First-principles data

At the r²SCAN+U+rVV10 and HSE06 level, K3MoCl6 (space group P21/c) shows a static dielectric constant of 6.
According to r²SCAN and r²SCAN+rVV10, PbVO3Cl (space group #62) has a static dielectric constant of 25.
At the r2SCAN meta-GGA level, CdSO4 (space group #63) shows a static dielectric constant of 10.
According to r²SCAN+U and HSE06, CaCu3Fe2Sb2O12 (space group #201) has a static dielectric constant of 18.
According to r2SCAN meta-GGA, NaInS2 (space group R-3m) has a static dielectric constant of 14.
At the r2SCAN meta-GGA level, yttrium silver selenide (YAgSe2) (space group #113) shows a static dielectric constant of 17.
At the r²SCAN and r²SCAN+rVV10 level, C12H10Cl2HgN2O4 (space group #2) shows a static dielectric constant of 5.
According to r2SCAN meta-GGA, MgGeF6 (space group R-3) has a static dielectric constant of 5.
According to r2SCAN meta-GGA, KH4C2PO6 (space group #4) has a static dielectric constant of 5.
According to r²SCAN+U and HSE06, strontium cobalt niobium oxide (Sr3Co2NbO9) (space group #5) has a static dielectric constant of 61.
At the r²SCAN+U and HSE06 level, SrMn(PO4)2 (space group C2/m) shows a static dielectric constant of 13.
At the r²SCAN and PBEsol+U level, nickel chromium sulfide (NiCr2S4) (space group #12) shows a static dielectric constant of 20.
According to r²SCAN+U and HSE06, titanium niobium fluoride (TiNbF6) (space group #139) (remark: has imaginary modes) has a static dielectric constant of 6.
At the r2SCAN meta-GGA level, platinum tin oxide (PtSnO4) (space group #10) shows a static dielectric constant of 11.
According to r²SCAN and r²SCAN+rVV10, Na4P2Se6 (space group Cmce) (remark: has imaginary modes) has a static dielectric constant of 8.
At the r2SCAN meta-GGA level, KAsO2 (space group #57) shows a static dielectric constant of 7.
According to r2SCAN meta-GGA, K3Ho(PO4)2 (space group P21/m) has a static dielectric constant of 9.
According to r2SCAN meta-GGA, indium aluminum oxide (InAlO3) (space group #194) has a static dielectric constant of 10.
At the r²SCAN+U and HSE06 level, Na2Ni3(PO4)2(OH)2 (space group C2/m) shows a static dielectric constant of 12.
At the r²SCAN and HSE06 level, lithium cerium antimonide (Li3CeSb2) (space group #164) shows a static dielectric constant of 25.
At the r²SCAN+U and HSE06 level, calcium cobalt fluoride (CaCo2F6) (space group #162) shows a static dielectric constant of 6.
At the r2SCAN meta-GGA level, erbium hafnium sulfide (Er2HfS5) (space group #62) shows a static dielectric constant of 18.
At the r²SCAN and HSE06 level, palladium zirconium fluoride (PdZrF6) (space group #148) shows a static dielectric constant of 6.
According to r²SCAN and r²SCAN+rVV10, Cd(H2PO3)2·H2O (space group #2) has a static dielectric constant of 6.
According to r2SCAN meta-GGA, xenotime YPO4 (space group I41/amd) has a static dielectric constant of 9. When YPO4 (I41/amd) is measured, the static permittivity is 8.1 (xenotime, natural mineral).
According to r²SCAN and r²SCAN+rVV10, Cs2Se (space group Pnma) has a static dielectric constant of 9.
At the r²SCAN and PBEsol+U level, bismuth manganese sulfide (Bi4MnS7) (space group #12) shows a static dielectric constant of 103.
At the r²SCAN+rVV10 and HSE06 level, bismuth gold fluoride (Bi2AuF12) (space group #2) shows a static dielectric constant of 6.
At the r²SCAN+U and HSE06 level, Ba2FeSbO6 (space group #225) shows a static dielectric constant of 23.
According to r²SCAN+U and HSE06, MnP2O7 (space group P-1) has a static dielectric constant of 8.
According to r²SCAN and HSE06, Zn4MnS5 (space group P3m1) has a static dielectric constant of 8.
At the r²SCAN+U+rVV10 and HSE06 level, Cs3V2Cl9 (space group P63/mmc) shows a static dielectric constant of 5.